crystal; space group; case; functional; remark; result
CdGeₓSi₁₋ₓAs₂ (x = 0.625); I4̄2d; statistically disordered mixed crystal; HSE06; -; computed Eg 0.9 eV
tetragonal As₂Ba₂O₂Zn₃ (101); I4/mmm; top layer ZnO, then As, from the bulk band edges; r2SCAN; -; ionization energy 4.4 eV
rhombohedral O₆Se₂Te; R3; -; HSE06; -; computed monolayer energy gap 2.79 eV
orthorhombic Au₂BaS₄Sn; C222₁; aluminum incorporated on the tin sublattice (Al_Sn), at the allowed chemical potentials that minimize its formation energy; r²SCAN+rVV10 with HSE06 band edges; -; "ΔEf(q = 0) with the Fermi energy at the VBM 0.75 eV; ΔEf(q = -1) with the Fermi energy at the VBM 0.80 eV"
monoclinic Br₂LaS₂Sb; P2₁/c; lanthanum-site vacancy (V_La), at (0.38, 0.62, 0.26), Wyckoff 4e, for the growth condition that minimizes the defect's E_f; r²SCAN+rVV10 with HSE06 band edges; further charges may be stable; "ΔEf(q = +1) with the Fermi energy at the VBM 1.98 eV; ΔEf(q = 0) with the Fermi energy at the VBM 3.33 eV; ΔEf(q = -1) with the Fermi energy at the VBM 3.45 eV; ΔEf(q = -3) with the Fermi energy at the VBM 6.66 eV"
triclinic HO₈P₂RbZn₂; P1̄; vanadium incorporated on the zinc sublattice, 2i position, fractional coordinates 0.31, 0.39, 0.89; r²SCAN with HSE06 band edges; -; "zero-phonon transition energy for hole capture by the q = 0 defect 3.98 eV; Franck–Condon relaxation energy on hole trapping by the 0 charge state 1.48 eV; average vibrational quantum for hole capture by a center of charge 0 86 meV; lower-bound Huang-Rhys factor for capture of a hole by the defect with charge 0 17.2; classical nonradiative hole-trapping barrier (defect charge 0 before capture) 1.05 eV; PL band maximum ħω_max for radiative capture of a VBM hole in charge state 0 2.50 eV"
4H-silicon carbide; -; chlorine incorporated on the carbon sublattice paired with scandium incorporated on the silicon sublattice (Cl_C–Sc_Si); HSE06; -; "binding energy for p-type limit, EF = Ev (positive means attraction) 1.78 eV; binding energy for EF = Ev + Eg/2 (positive means attraction) 2.25 eV; binding energy for n-type limit, EF = Ec (positive means attraction) 0.74 eV; binding energy for neutral defects (positive means attraction) 3.44 eV"
cubic Al₂CNb₃ (111); P4₁32; top layer 3 Al, then 3 Nb; r2SCAN; -; workfunction 4.4 eV
Al4SbAs3; P-43m; interstitial As; r²SCAN+rVV10 with HSE06 band edges; -; "unpaired electron number in the q = +1 state 0.00; unpaired electron number in the q = 0 state 1; unpaired electron number in the q = -1 state 0.00"
orthorhombic Al₂CuMg (001); Cmcm; top layer a half-occupied layer of MgCu, then Al; r2SCAN; -; direction-averaged surface stress (tensile positive) 1.4 N/m
2H-molybdenum disulfide; P6₃/mmc; nitrogen incorporated on the sulfur sublattice paired with niobium incorporated on the molybdenum sublattice (N_S–Nb_Mo); HSE06; -; "net magnetic moment of the defect with charge 0 0 μB; net magnetic moment of the defect with charge -1 1 μB; net magnetic moment of the defect with charge -2 0 μB"
Ba2Si3O8; P21; neutral Ba vacancy, site 2a at 0.08 0.95 0.61, Ba-rich; r2SCAN; -; "formation energy before relaxation 11.70 eV; total moment difference (final − initial) 2 μB"
orthorhombic As₃LaZn₃; Pnma; lanthanum antisite on the zinc site (La_Zn), crystallographic site 4c, frac. coords. [0.05, 0.25, 0.77]; HSE06; further charges may be stable; "(0/+) CTL above the VBM 0.44 eV; (0/+) CTL below the CBM 0.00 eV"
tetragonal HfTiO₄ (hafnium titanate); I4₁/a; aluminum incorporated on the titanium sublattice (Al_Ti); HSE06; -; "(-/+) CTL above the VBM 0.95 eV; (-/+) CTL below the CBM 4.02 eV"
trigonal AsO₆SbSr (101̄0); P312; top layer 2 O, then As and, on the other side, top layer 2 O, then Sb; r2SCAN; -; "γ_avg 1.33 J/m^2; offset of occupied surface levels above the VB edge 0.50 eV; energy of the lowest unoccupied surface state below the CBM 0.57 eV; mean surface stress (fxx + fyy)/2 (tension positive) 1.2 N/m"
orthorhombic antiperovskite Ca₃OSi; Pnma; Ca_Si + Si_Ca antisite pair, charge: 0; r2SCAN; -; formation energy of a close antisite pair 8.39 eV
cubic GePtSr; P2₁3; neutral germanium-site vacancy (V_Ge), Ge-rich limit; r2SCAN; -; "formation energy before relaxation 3.34 eV; total moment difference (final − initial) 0.0 μB"
monoclinic Cu₂Te₃Ti; C2/m; copper-site vacancy (V_Cu), 4i site at (0.29, 0, 0.57), under the growth conditions most favorable for the defect; r²SCAN with HSE06 band edges; -; E_form (EF at midgap) -0.02 eV
orthorhombic dicalcium germanide (100); -; top layer Ca, then Ca and 2 Ge, from the bulk band edges; r2SCAN; -; ionization energy 2.4 eV
Ca4Ir0.5Pt0.5O6; R-3c; random alloy; r2SCAN; -; average sphere-integrated spin moment magnitude per Ir atom 0.46 μB
cubic CaF₂ (calcium fluoride); Fm3̄m; oxygen incorporated on the fluorine sublattice (O_F); r²SCAN with HSE06 band edges; -; "(+/2+) CTL above the VBM 0.69 eV; (+/2+) CTL below the CBM 8.76 eV; (0/+) CTL above the VBM 1.88 eV; (0/+) CTL below the CBM 7.57 eV; (-/0) CTL above the VBM 4.16 eV; (-/0) CTL below the CBM 5.29 eV"
monoclinic AgCuTe₃Zr (201̄); C2/m; top layer Te, then Te and Zr, from the bulk band edges; HSE06; -; EA 4.3 eV
thortveitite-type scandium pyrogermanate; C2/m; aluminum incorporated on the germanium sublattice (Al_Ge); HSE06; "further charges may be stable; The perfect crystal gains by a distortion that a defect or a carrier set off in another calculation, so it is probably unstable at 0 K, and these numbers are for the undistorted form"; "(-/2+) CTL above the VBM 1.50 eV; (-/2+) CTL below the CBM 4.84 eV"
orthorhombic Ga₂GeO₅ (101); Pnnm; top layer O, then O and GaGe, from the bulk band edges; r2SCAN; -; EA 4.8 eV